DFT results

When Dy2K3S6Sm (C2/m, #12) is calculated with r²SCAN+rVV10, the K 3p orbital occupancy per atom is 6.0, the band center ε_3p − E_VBM of occupied K states is -12.70 eV, the Sm 5d orbital occupancy per atom is 1.8, the Dy 5d orbital occupancy per atom is 1.8, the S 3p orbital occupancy per atom is 4.9 and the band center ε_3p − E_VBM of occupied S states is -1.42 eV.

We ran r²SCAN on RbF·H2O (Pnma, #62) and found that its Rb 4p orbital occupancy per atom is 6.0, its band center ε_4p − E_VBM of occupied Rb states is -7.52 eV, its O 2p orbital occupancy per atom is 5.1, its band center ε_2p − E_VBM of occupied O states is -2.06 eV, its H 1s orbital occupancy per atom is 0.4 and its band center ε_1s − E_VBM of occupied H states is -5.39 eV.

When MgPSn (C2/m, #12) is calculated with r²SCAN+rVV10, the Sn 5s orbital occupancy per atom is 1.3, the occupied Sn 5s band centre relative to E_F is -8.46 eV, the Sn 5p orbital occupancy per atom is 2.6, the P 3p orbital occupancy per atom is 4.6 and the occupied P 3p band centre relative to E_F is -2.99 eV.

When CuPtS3Sb (P212121, #19) is calculated with r²SCAN, the Cu 3d orbital occupancy per atom is 9.7, the band center ε_3d − E_VBM of occupied Cu states is -2.05 eV, the Pt 5d orbital occupancy per atom is 8.6, the band center ε_5d − E_VBM of occupied Pt states is -3.43 eV, the Sb 5s orbital occupancy per atom is 1.9 and the band center ε_5s − E_VBM of occupied Sb states is -8.76 eV.